Crystal; Space group; Case; Functional; Remark; Result
Ru₅Sn₇; I4mm, No. 107; Sn-site Si (Si_Sn) (site 3 of 3), 1 of 21 replaced; HSE; -; density of states within about 0.4 eV of the Fermi level 0.512 states/eV per atom
MgCd₄BeS₃Te₃; Cm, No. 8; -; HSE; -; median energy of the optical transitions 5.881 eV
ordered Sn₀.₀₆₂₅Ge₀.₈₇₅Si₀.₀₆₂₅; P3m1, No. 156; neutral Ge vacancy (V_Ge) (site 3 of 14), 64-atom supercell, elemental reference states; GGA-PBEsol; doubtful; formation energy 1.8 eV
Ni₉PbGe₂; P3̄m1, No. 164; -; r²SCAN; -; formation energy -0.1 eV per atom
In4Ga2N5As; P1; Pb substituting for Ga (4-fold site), 1 in 4; r²SCAN; -; "lattice constant a 3.444 Å; lattice constant b 5.978 Å; lattice constant c 10.06 Å; mean distance from the doped site to its 4 nearest neighbours 2.572 Å; change in volume per atom 7.311 %"
(010) Sr₂ZrSnO₆ surface; P2₁/c, No. 14; slab thickness = 8.7 Å; SG4; -; electron affinity 3.0 eV
Fe₃Co₃Pd; I4mm, No. 107; -; GGA-PBEsol; -; volume 12 Å³ per atom
BiAlTe3; P21/m; -; PET-OMat-S (machine-learned potential); -; formation energy -0.3 eV per atom
Al₂TeSeS₃; Cm, No. 8; -; PBE0; doubtful: it includes the strain energy of another functional's geometry; energy of mixing from Al2Te2S3 and Al2Se2S3 in the C2/m structure -5.373 meV/atom
NdRhSi3; I4mm; (100) surface, 4.2 Å film; PBEsol+DMFT; 4f levels left out; theoretical band gap 0.0 eV
(001) SrAuP surface; P2₁3, No. 198; slab thickness = 13.1 Å; rev-vdW-DF2; -; ionization energy 3.9 eV
Pt2Al3; P-3m1; -; rMS-RPBEl; -; theoretical band gap 0.0 eV
MoWRh6Al4; I4/mmm; -; GGA-PBEsol; -; volume 14 Å³ per atom
RuIn₃; -; slab cut parallel to the (100) plane, about 7 Å thick, with gallium in place of the outermost indium; DFT-LDA; -; density of states within about 0.2 eV of the Fermi level 0.312 states/eV per atom
Ga₄N₃As; Pm, No. 6; neutral Ga vacancy (V_Ga) (site 2 of 4), 32-atom supercell, elemental reference states; vdW-DF3-opt1; doubtful: it includes the strain energy of another functional's geometry; formation energy 2.5 eV
SrRhZn; -; slab cut parallel to the (100) plane, ≈9-Å-thick layer with the outermost Rh substituted by Ru, indices in the ordered crystal's lattice basis; PBEsol+DMFT; -; "largest lasting moment of a d shell in the paramagnet 0.391 μB; largest instantaneous moment of a d shell 1.450 μB; mass enhancement of the quasiparticles 1.349"